Simulation summary

With GFN1-xTB (tight binding), we obtain for In₈P₄As₃Sb (space group P3m1) (remark: without LO-TO splitting) a maximum zone-center phonon frequency (no LO-TO splitting) of 349 cm^-1.
With SevenNet-0 (machine-learned potential), we obtain for InMoW₂Se₃ (space group P2₁/m) (remark: without LO-TO splitting) a maximum zone-center phonon frequency (no LO-TO splitting) of 216 cm^-1.
With PET-OMAD-S (machine-learned potential), we obtain for InAlSb₂ (space group R3m) (remark: without LO-TO splitting) a maximum zone-center phonon frequency (no LO-TO splitting) of 306 cm^-1.
Calculations on C₂₃H₁₁F₅Te₂S₂ (space group P1̄) with rVV10 (remark: without LO-TO splitting) yield a maximum zone-center phonon frequency (no LO-TO splitting) of 3167 cm^-1.
Calculations on GaGeP (space group P3m1) with PET-OMat-S (machine-learned potential) (remark: without LO-TO splitting) yield a maximum zone-center phonon frequency (no LO-TO splitting) of 354 cm^-1.
With MACE-MPA-0 (machine-learned potential), we obtain for BeAg2SnSe4 (space group I-4) (remark: without LO-TO splitting) a maximum zone-center phonon frequency (no LO-TO splitting) of 459 cm^-1.
Calculations on C₂H₂N₂S (space group Pnma) (at a pressure of 8 GPa) with rVV10 (remark: without LO-TO splitting) yield a maximum zone-center phonon frequency (no LO-TO splitting) of 3460 cm^-1.
With PET-MAD-S 1.6 (machine-learned potential), we obtain for Zn4Te2SSe (space group Cm) (remark: without LO-TO splitting) a maximum zone-center phonon frequency (no LO-TO splitting) of 267 cm^-1.
Calculations on Y₂Pd₂O₅ (space group P4₂/m) with PET-OMat-S (machine-learned potential) (remark: without LO-TO splitting) yield a maximum zone-center phonon frequency (no LO-TO splitting) of 581 cm^-1.
Calculations on Lu₂SbBi (space group R3̄m) with PET-OMat-S (machine-learned potential) (remark: without LO-TO splitting) yield a maximum zone-center phonon frequency (no LO-TO splitting) of 126 cm^-1.
With DFT-PBEsol, we obtain for VCoGe (space group F-43m) (remark: without LO-TO splitting) a maximum zone-center phonon frequency (no LO-TO splitting) of 302 cm^-1.
Calculations on TiCoCuNi (space group F4̄3m) with DFT-PBEsol (remark: without LO-TO splitting) yield a maximum zone-center phonon frequency (no LO-TO splitting) of 251 cm^-1.
With DFT-PBEsol, we obtain for NbNi₄Co (space group F4̄3m) (remark: without LO-TO splitting) a maximum zone-center phonon frequency (no LO-TO splitting) of 456 cm^-1.
Calculations on Mg₂GaBiO₆ (space group R3) with MACE-MPA-0 (machine-learned potential) (remark: without LO-TO splitting) yield a maximum zone-center phonon frequency (no LO-TO splitting) of 579 cm^-1.
With DFT-PBEsol, we obtain for Ti₃Mo₄ (space group I4/mmm) (remark: without LO-TO splitting) a maximum zone-center phonon frequency (no LO-TO splitting) of 272 cm^-1.
With DFT-r2SCAN, we obtain for CuIn₃As₂S₂ (space group P4̄m2) (remark: without LO-TO splitting) a maximum zone-center phonon frequency (no LO-TO splitting) of 295 cm^-1.